compound & symmetry & case & method & remark & result \\
\hline
ZnFeO2 & Pna21, #33 & - & r²SCAN+U & - & bulk modulus 135 GPa \\
Ag2RhHfO5 & P-1, #2 & - & DFT-r2SCAN & the magnetic order is undecided & largest atomic moment 0.25 μB; magnetisation 0.00 T; size of the spin polarisation at Fermi level 0.00 %; lead of parallel spins over the best other order -3 meV per magnetic atom \\
Na4CaSI4 & I4/mmm, #139 & - & DFT-r2SCAN & - & shear modulus 14 GPa; Young's modulus 34 GPa \\
Cr2C & P-3m1 & no spin & DFT-r2SCAN & - & density 6.64 g/cm³; cohesive energy 4.75 eV/atom; states at Fermi level 0.691 per eV per atom \\
SbS2 & C2/m, #12 & NSP calculation & r²SCAN+rVV10 & - & formation energy -0.2 eV/atom \\
ScInHfS5 & R-3m & - & r²SCAN+rVV10 & - & density 4.50 g/cm³; energy above competing phases 64 meV/atom; cohesive energy 5.16 eV/atom; states at Fermi level 0.09 per eV per atom \\
CaCoSiH & P4/nmm, #129 & - & DFT-r2SCAN & - & volume 15 Å³/atom \\
Ti2AuGa & Pmmn, #59 & NSP calculation & DFT-r2SCAN & - & formation energy -0.4 eV/atom \\